First-principles data

With r²SCAN on r²SCAN+rVV10 geometries, we obtain for an O atom (bonded to H and C; donating an H bond to O) of intact adsorbed tBuCOOH on non-crystalline HfO2 carrying 6.7 OH per nm² of surface (adsorption density 0.84 nm⁻²) (remark: one small patch, and a learned potential made the glass; at best metastable, as a reacted form is lower) a ground-state Bader charge of O of -1.24 e, a q_Bader(O) with the core hole (hole charge included) of -0.73 e and a core-hole-induced increase in the adsorbate's Bader electron count (overestimates CT) of 0.16.
With r²SCAN on r²SCAN+rVV10 geometries, we obtain for an O atom (bonded to C, and to Al of the surface) of intact adsorbed HCOOH on non-crystalline Al2O3 carrying 7.2 OH per nm² of surface (adsorption density 0.90 nm⁻²) (remark: one small patch, and a learned potential made the glass; the surface is metastable, as it has a lower form; at best metastable, as a reacted form is lower) a ground-state Bader charge of O of -1.28 e, a q_Bader(O) with the core hole (hole charge included) of -0.73 e and a core-hole-induced increase in the adsorbate's Bader electron count (overestimates CT) of 0.12.
With r²SCAN on r²SCAN+rVV10 geometries, we obtain for a surface O atom (bonded to H and Si, and to Al of the adsorbate; donating an H bond to O; 0.1 Å below the adsorbate-free surface's top heavy atom) beside the adsorbed product of the step Al-O-H* + Hf(NMe2)4 → Al-O-Hf(NMe2)3* + HNMe2 (earlier: AlMe3 monomer binds at O-H and loses Me as CH4, then H2O replaces the grafted group's Me with OH, releasing CH4 (twice)) on α-cristobalite SiO2(101) with 4.9 Q³ silanols/nm² (adsorption density 0.61 nm⁻²) (remark: the product may have lower forms) a ground-state Bader charge of O of -1.54 e and a q_Bader(O) with the core hole (hole charge included) of -0.94 e.
With r²SCAN on r²SCAN+rVV10 geometries, we obtain for a surface O atom (bonded to Ga and In, and to Al of the adsorbate; 1.2 Å below the adsorbate-free surface's top heavy atom) beside the adsorbed product of the step O-H* + AlMe3 → O-AlMe2* + CH4 on non-crystalline InGaZnO4 carrying 6.9 OH per nm² of surface (adsorption density 0.86 nm⁻²) (remark: one small patch, and a learned potential made the glass; the surface is metastable, as it has a lower form; the product may have lower forms) a ground-state Bader charge of O of -1.40 e and a q_Bader(O) with the core hole (hole charge included) of -0.83 e.
With r2SCAN, we obtain for the O_i–H_i complex in cubic Y2O3 (space group Ia-3) (charge -1, atom: O with 1 H at 1.01 Å, 4 Y at 2.30 to 2.43 Å and 6 O at 2.44 to 2.68 Å, part of the defect) a ground-state Bader charge of O of -1.42 e and a Δq_Bader(O) relative to the pristine bulk of 0.05 e.